With PET-OMAD-S (machine-learned potential), we obtain for Ag4 Au3 Sn2 (space group C2/m, monoclinic) a bulk modulus of 103 GPa.